DFT results

DFT (PBEsol) gives Ca on Si's site in zinc-blende GeSi in F-43m (ordered model, neutral, Ca relaxed off the site) (remark: rough, as its electronic state depends on the k-points; rough, as an atom is too loosely held to be harmonic; rough, as it relaxed to another structure than r2SCAN's; that move may be an artifact of one k-point; rough, as its distortion may be an artifact of one k-point; sensitive to a small gap between the defect's levels) a Ca–Ge bond-stretching force constant (closest Ge atom among the neighbours of Ca and of its original site) of 4.2 eV/Å², a Ca–Ge stretching force constant for the 2nd to 3rd nearest Ge atoms among the neighbors of Ca and of its initial site of 3.1 eV/Å², a stretching constant k(Ca–Ge) for the 4th nearest Ge among atoms neighboring Ca or its starting site of 2.6 eV/Å² and a Ca–Si stretching force constant for the 2 nearest Si atoms among the neighbors of Ca and of its initial site of 1.1 eV/Å².